Computed values

WC run on F2 O4 Pb2 S1 [C2/c], Se substitutional on F, 1 out of 8 finished: net μ_spin per cell = 1 μB, largest on-site spin moment = 0.605 μB
r2SCAN+D3(BJ)-ATM run on zinc-blende ZnS, Pd substitutional on Zn, 1 out of 16 finished: net μ_spin per cell = 2 μB, largest on-site spin moment = 0.866 μB
optB88-vdW run on Cl2 I2 Mg1 Rb2 [I4/mmm], Se substitutional on I, 1 out of 10 finished: net μ_spin per cell = 1 μB, largest on-site spin moment = 0.798 μB
TM run on Al1 Fe1 O6 Sr2 [P4/mmm], neutral vacant Sr site, cell size N_atoms = 40 (remark: doubtful) finished: net μ_spin per cell = 15.2 μB
DFT (PBEsol) run on Se2 W1 [P-6m2], neutral vacant W site (site 2 of 3), cell size N_atoms = 36 (remark: doubtful) finished: net μ_spin per cell = 0.480 μB, largest on-site spin moment = 0.044 μB
r2SCAN meta-GGA run on Ba1 S4 Sr1 Ti1 [P21/m], Bi substitutional on Sr, 1 out of 4 finished: net μ_spin per cell = 0.996 μB, largest on-site spin moment = 0.405 μB
DFT (PBEsol) run on As2 Ga6 P1 Sb3 [P3m1], neutral H interstitial, cell size N_atoms = 36 (remark: doubtful) finished: net μ_spin per cell = 0.377 μB, largest on-site spin moment = 0.018 μB
HSE12s run on S8 Sn3 V1 [R-3m], neutral S on the Sn site, cell size N_atoms = 24 finished: net μ_spin per cell = 2 μB, largest on-site spin moment = 1.834 μB
r2SCAN+rVV10 run on CsK2ScP2O8 [P-3m1], neutral K vacancy, 28-atom cell finished: net μ_spin per cell = 1 μB, largest on-site spin moment = 0.138 μB
WC run on C4 Si3 Ti1 [P3m1], P substitutional on C (site 4 of 8), P doping level: 12.5% (remark: doubtful) finished: net μ_spin per cell = 0.222 μB, largest on-site spin moment = 0.066 μB
DD-RSH-CAM run on zinc-blende BeO, Cl substitutional on O, 1 out of 27 (remark: doubtful) finished: net μ_spin per cell = 0.000 μB, largest on-site spin moment = 0.000 μB
WC run on Fe1 Ge2 [I4/mcm], Hf substitutional on Fe, 1 out of 8 (remark: doubtful) finished: net μ_spin per cell = 8.204 μB